{"compound": "TiAg3(111) surface", "space_group": "Pm-3m, No. 221", "system": "7.1 Å thick film", "method": "LDA (VWN)", "remark": "doubtful: it includes the strain energy of another functional's geometry", "surface energy [J/m²]": 1.2}
{"compound": "wulfenite (PbMoO4)", "system": "(001) surface, 12.0 Å thick film", "method": "PET-OMat-S (machine-learned potential)", "surface energy [J/m²]": 0.2}
{"compound": "GeTiO4", "space_group": "Cmmm", "system": "(100) surface, 6.5 Å film", "method": "PBE", "surface energy [J/m²]": 0.3}
{"compound": "ilmenite-type MgSnO3", "space_group": "R-3", "system": "(11-20) surface, 7.9 Å film", "method": "r2SCAN+D3(BJ)", "remark": "doubtful: it includes the strain energy of another functional's geometry", "surface energy [J/m²]": 2.0}
{"compound": "Cu2GeSe3(010) surface", "space_group": "Cc, No. 9", "system": "6.0 Å thick film", "method": "PBE", "surface energy [J/m²]": 0.3}
{"compound": "PdAl2(311) surface", "space_group": "Fm-3m, No. 225", "system": "5.3 Å thick film", "method": "r2SCAN", "surface energy [J/m²]": 1.7}
{"compound": "BaAgO2(001) surface", "space_group": "Cmcm, No. 63", "system": "8.7 Å thick film", "method": "rev-vdW-DF2", "remark": "doubtful: it includes the strain energy of another functional's geometry", "surface energy [J/m²]": 0.6}
{"compound": "L12 La3In(111) surface", "space_group": "Pm-3m, No. 221", "system": "5.9 Å thick film", "method": "r2SCAN", "surface energy [J/m²]": 0.8}
{"compound": "zinc-blende InP", "space_group": "F-43m", "system": "(110) surface, 8.4 Å film", "method": "PBE+D3(BJ)", "remark": "doubtful: it includes the strain energy of another functional's geometry", "surface energy [J/m²]": 0.8, "experimental value": "surface energy = 0.86 J/m² ((110) face, fracture surface energy)"}
{"compound": "YSc5N6(100) surface", "space_group": "C2/m, No. 12", "system": "9.6 Å thick film", "method": "PET-OMat-S (machine-learned potential)", "surface energy [J/m²]": 2.6}
{"compound": "SnPbS2(110) surface", "space_group": "P4/mmm, No. 123", "system": "11.8 Å thick film", "method": "vdW-DF-cx", "remark": "doubtful: it includes the strain energy of another functional's geometry", "surface energy [J/m²]": 0.3}
{"compound": "Nb2CN(001) surface", "space_group": "Pmmn, No. 59", "system": "12.5 Å thick film", "method": "r2SCAN", "remark": "doubtful: it includes the strain energy of another functional's geometry", "surface energy [J/m²]": 1.9}
{"compound": "ordered Ge0.5Si0.5O2(001) surface", "space_group": "P2_1, No. 4", "system": "21.4 Å thick film", "method": "MACE-MPA-0 (machine-learned potential)", "surface energy [J/m²]": 1.4}
{"compound": "ordered NbAs0.5P0.5(010) surface", "space_group": "Cm, No. 8", "system": "6.8 Å thick film", "method": "PET-OMat-S (machine-learned potential)", "surface energy [J/m²]": 2.3}
{"compound": "zinc-blende AlAs", "space_group": "F-43m", "system": "(110) surface, 8.1 Å film", "method": "PET-MAD-S 1.6 (machine-learned potential)", "surface energy [J/m²]": 0.8}
{"compound": "B1 InAs(001) surface", "system": "11.5 Å thick film", "method": "LDA", "remark": "doubtful: it includes the strain energy of another functional's geometry", "surface energy [J/m²]": 0.5, "experimental value": "InAs (F-43m): surface energy = 0.43 J/m² (single crystal, (110) face, indentation)"}
{"compound": "AuBe(001) surface", "space_group": "P2_13, No. 198", "system": "11.6 Å thick film", "method": "PBE+SOC", "remark": "doubtful: it includes the strain energy of another functional's geometry", "surface energy [J/m²]": 1.1}
{"compound": "Al2PAs", "space_group": "P3m1", "system": "(11-20) surface, 6.0 Å film", "method": "PBE+D2", "remark": "doubtful: it includes the strain energy of another functional's geometry", "surface energy [J/m²]": 0.9}
{"compound": "ordered In0.5Ga0.5Te(11-20) surface", "space_group": "R-3m, No. 166", "system": "6.4 Å thick film", "method": "PET-OMat-S (machine-learned potential)", "surface energy [J/m²]": 0.2}
{"compound": "CaPd2As2(100) surface", "space_group": "I4/mmm, No. 139", "system": "4.4 Å thick film", "method": "revPBE", "remark": "doubtful: it includes the strain energy of another functional's geometry", "surface energy [J/m²]": 0.7}
{"compound": "inverse Heusler Mn2RuSi(110) surface", "system": "8.1 Å thick film", "method": "PBEsol", "remark": "doubtful", "surface energy [J/m²]": 2.9}
{"compound": "1T-RhTe2", "space_group": "P-3m1", "system": "(11-20) surface, 9.8 Å film", "method": "PBEsol", "surface energy [J/m²]": 0.9}
{"compound": "Hf3As2S3", "space_group": "P-62m", "system": "(10-10) surface, 12.4 Å film", "method": "PW91", "remark": "doubtful: it includes the strain energy of another functional's geometry", "surface energy [J/m²]": 1.3}
{"compound": "ScCu2N2Cl(11-20) surface", "space_group": "P-6m2, No. 187", "system": "6.3 Å thick film", "method": "AM05", "remark": "doubtful: it includes the strain energy of another functional's geometry", "surface energy [J/m²]": 0.7}